Task: estimate the r2SCAN+rVV10 result for tetragonal Pb3S (P4/nmm, No. 129).
Answer: D_calc 9.51 g/cm³, signed distance to the hull of all other phases (positive above) 27 meV atom⁻¹, cohesive energy per atom 3.41 eV per atom and electronic density of states at the Fermi level N(EF) 0.30 per eV per atom

Task: estimate the r2SCAN result for hexagonal Sc12Co7B16 (P6/mmm, No. 191) (remark: the magnetic order is undecided).
Answer: largest atom-resolved magnetic moment 1.67 μB, magnetization 0.28 T, Fermi-level spin polarization magnitude 1 % and magnetic energy difference ΔE = E_other − EFM (lowest-energy other order) 2 meV per magnetic atom

Q: What does r2SCAN give for ScTi2Mn (P4/nmm)?
A: The ΔEf is 0.01 eV per atom.

Q: What does r2SCAN give for the rhombohedral Fe3Ga2 (01-12) surface (R-3m, No. 166) (remark: perhaps lowered by a distortion)?
A: The γ_surf is 1.55 J m-2.

Q: What does r2SCAN+rVV10 give for Ca3Al2As4 (C2/m)?
A: The net magnetization is 0.00 μB per atom.

Task: estimate the r2SCAN result for Li2Au5Al (Pbam).
Answer: D_calc 13.44 g/cm³, signed distance to the hull of all other phases (positive above) -3 meV atom⁻¹, cohesive energy per atom 3.45 eV per atom and electronic density of states at the Fermi level N(EF) 0.28 per eV per atom

Q: What does r2SCAN+rVV10 give for V2Au3P3 (Pmmn) (remark: the magnetic order is undecided)?
A: The largest atom-resolved magnetic moment is 0.86 μB, the magnetization is 0.09 T and the Fermi-level spin polarization magnitude is 10 %.

Q: What does r2SCAN+rVV10 give for monoclinic AuTaWTe5 (P2/m, No. 10)?
A: The D_calc is 9.12 g/cm³, the signed distance to the hull of all other phases (positive above) is 47 meV atom⁻¹, the cohesive energy per atom is 4.31 eV per atom and the electronic density of states at the Fermi level N(EF) is 0.28 per eV per atom.

Q: What does r2SCAN+rVV10 give for tetragonal Si3As2S3 (P42/mnm, No. 136)?
A: The net magnetization is 0.00 μB per atom.

Task: estimate the r2SCAN+DMFT at 600 K with a fixed double counting, paramagnetic result for tetragonal Nb2NiPd9 (I4/mmm, No. 139) (double counting: fixed, bands: r2scan, kelvin: 600).
Answer: PM-state E_gap (DMFT) 0.0 eV, largest screened local moment along one axis from paramagnetic DMFT 0.51 μB and largest DMFT instantaneous on-site magnetic moment (z component) 1.73 μB

Task: estimate the r2SCAN+U result for monoclinic CoRuO2(BO3) (P21, No. 4).
Answer: largest atom-resolved magnetic moment 2.47 μB, magnetization 0.00 T and Fermi-level spin polarization magnitude 0.00 %

Task: estimate the r2SCAN+U result for rhombohedral CrRh3O6 (R-3m, No. 166).
Answer: D_calc 7.24 g/cm³ and signed distance to the hull of all other phases (positive above) 214 meV atom⁻¹

Q: What does r2SCAN+U give for CoAlCrO4 (Imma)?
A: The bulk modulus K is 204 GPa.

Q: What does r2SCAN give for tetragonal AuBS2 (I-42d, No. 122)?
A: The net magnetization is 0.00 μB per atom.

Q: What does r2SCAN give for cubic TiTa15Fe32Al16 (Im-3m, No. 229)?
A: The bulk modulus K is 238 GPa.

Task: estimate the r2SCAN+rVV10 result for triclinic Au2RuO6 (P-1, No. 2).
Answer: net magnetization 0.00 μB per atom

Q: What does r2SCAN+rVV10 give for antifluorite Be2Si?
A: The mean atomic volume is 12.3 Å^3/atom.

Q: What does r2SCAN+U give for trigonal FeInWO6 (P312, No. 149)?
A: The net magnetization is 0.00 μB per atom.

Q: What does r2SCAN give for ZrRuO4 (P2/m)?
A: The D_calc is 6.10 g/cm³, the signed distance to the hull of all other phases (positive above) is 54 meV atom⁻¹, the cohesive energy per atom is 6.30 eV per atom and the electronic density of states at the Fermi level N(EF) is 0.20 per eV per atom.

Task: estimate the r2SCAN+rVV10 result for monoclinic ZnZrTe3 (Pm, No. 6).
Answer: ΔEf -0.82 eV per atom

Q: What does r2SCAN give for orthorhombic TiGe3 (Pmma, No. 51)?
A: The net magnetization is 0.00 μB per atom.

Task: estimate the r2SCAN result for rhombohedral Mn3CoGe4 (R3, No. 146).
Answer: ΔEf -0.04 eV per atom

Task: estimate the r2SCAN+rVV10 result for monoclinic Y2Sc2ZrP3 (P21/c, No. 14).
Answer: D_calc 4.69 g/cm³, signed distance to the hull of all other phases (positive above) 61 meV atom⁻¹, cohesive energy per atom 5.56 eV per atom and electronic density of states at the Fermi level N(EF) 0.56 per eV per atom

Q: What does PBEsol+DMFT at 600 K with a fixed double counting give for tetragonal VCoPd5Te2 (I4mm, No. 107) (double counting: fixed, bands: pbesol, kelvin: 600)?
A: The magnetic-ion contribution to the states at the poorer edge of the DMFT gap (0 if there is no gap or a wide band sets it) is 0.00 %.

Task: estimate the r2SCAN+rVV10 result for orthorhombic Rb2PdCr2Te4 (Fmmm, No. 69).
Answer: net magnetization 0.00 μB per atom

Task: estimate the r2SCAN result for monoclinic CoRuAs4 (P2/m, No. 10).
Answer: D_calc 7.90 g/cm³, signed distance to the hull of all other phases (positive above) 21 meV atom⁻¹ and cohesive energy per atom 4.09 eV per atom

Task: estimate the r2SCAN+rVV10 result for orthorhombic MgZrSe3 (Imma, No. 74).
Answer: theoretical smallest direct gap 1.11 eV

Q: What does r2SCAN give for monoclinic Cr2Nb13O15 (C2/m, No. 12)?
A: The bulk modulus K is 249 GPa.

Q: What does r2SCAN+rVV10 give for the trigonal BiI2F (10-10) surface (P-3m1, No. 164)?
A: The ionization potential (IP) is 6.58 eV.

Task: estimate the r2SCAN result for Ti6Mo2Ge (R-3).
Answer: bulk modulus K 137 GPa

Q: What does r2SCAN give for the orthorhombic manganese monoboride (010) surface (Cmcm, No. 63)?
A: The work function Φ is 3.66 eV.

Task: estimate the r2SCAN result for monoclinic Cr2NiIn (P21/m, No. 11).
Answer: D_calc 7.85 g/cm³, signed distance to the hull of all other phases (positive above) 62 meV atom⁻¹, cohesive energy per atom 3.56 eV per atom and electronic density of states at the Fermi level N(EF) 0.41 per eV per atom